Calculated properties

formula  symmetry  case  functional  thermodynamic critical magnetic field at 0 K [mT]
hexagonal CaBi  P6_3/mmc  -  derived from Eliashberg theory (on r²SCAN's linear response, with PBEsol's spin-orbit correction)  0
WGe2  I4/mmm  spin-orbit: if heavy  derived from Eliashberg theory (on r²SCAN's linear response, with PBEsol's spin-orbit correction)  0
rhombohedral Ta2Be3Zn  R-3m  spin-orbit: if heavy  derived from Eliashberg theory (on r²SCAN's linear response, with PBEsol's spin-orbit correction)  0
1T-titanium ditelluride  P-3m1  -  derived from Eliashberg theory (on r²SCAN's linear response, with PBEsol's spin-orbit correction)  0
orthorhombic Sc3Sb2Se  Immm  -  Eliashberg theory (on r²SCAN's linear response, with PBEsol's spin-orbit correction)  0
tetragonal WSi  P4/nmm  -  derived from Eliashberg theory (on r²SCAN's linear response, with PBEsol's spin-orbit correction)  0
tetragonal Sc2BiO  P4/nmm  -  derived from Eliashberg theory (on r²SCAN's linear response, with PBEsol's spin-orbit correction)  3
1T-palladium ditelluride  -  -  derived from Eliashberg theory (on r²SCAN's linear response, with PBEsol's spin-orbit correction)  10
monoclinic Zr4AsTe5  C2/m  -  derived from Eliashberg theory (on r²SCAN's linear response, with PBEsol's spin-orbit correction)  6
NbW4  R-3m  spin-orbit: if heavy  derived from Eliashberg theory (on r²SCAN's linear response, with PBEsol's spin-orbit correction)  0